DFT results

HSE06 run on monoclinic PtAu₃In₂ [C2/m], (100)-oriented surface, 19.0 Å film (remark: doubtful: it includes the strain energy of another functional's geometry) finished: surface energy per unit area = 0.92 J/m2
r2SCAN run on TaNbMoP3 [Amm2], (010) surface, 9.8 Å film (remark: doubtful: the cells may differ in a second way, such as a distortion that only some of them made, so their differences needn't come from the stated change) finished: surface energy per unit area = 2.53 J/m2
r2SCAN run on rhombohedral CuAl₄ [R3̄m], (112̄0)-oriented surface, 11.2 Å film finished: surface energy per unit area = 1.12 J/m2
r2SCAN run on trigonal SrRhO₆At [P312], (112̄0)-oriented surface, 5.4 Å film finished: surface energy per unit area = 0.69 J/m2
r2SCAN run on Ti3TaMo8 [Immm], (001) surface, 14.3 Å film finished: surface energy per unit area = 3.81 J/m2
vdW-DF2 run on Ni2Cu13 [P-1], (001) surface, 13.9 Å film (remark: doubtful: it includes the strain energy of another functional's geometry) finished: surface energy per unit area = 1.59 J/m2
PET-OMat-S (machine-learned potential) run on Ir4RhAl5 [P4/mmm], (110) surface, 8.5 Å film finished: surface energy per unit area = 1.82 J/m2
PBEsol run on tetragonal CuFeSb [P4/nmm], (100)-oriented surface, 7.7 Å film finished: surface energy per unit area = 1.32 J/m2
SevenNet-0 (machine-learned potential) run on tetragonal CdHg₂ZnS₄ [I4̄2m], (100)-oriented surface, 11.5 Å film finished: surface energy per unit area = 0.57 J/m2
PET-MAD-S 1.6 (machine-learned potential) run on rhombohedral YRh₂PdGa₄ [R3̄m], (112̄0)-oriented surface, 8.4 Å film finished: surface energy per unit area = 1.46 J/m2
HISS run on orthorhombic Ag₂SiSeTe₂ [Cmc2₁], (010)-oriented surface, 3.7 Å film (remark: doubtful: it includes the strain energy of another functional's geometry) finished: surface energy per unit area = 0.18 J/m2
WC run on trigonal Sr₂Ni₃ [P3̄m1], (101̄0)-oriented surface, 3.5 Å film finished: surface energy per unit area = 1.57 J/m2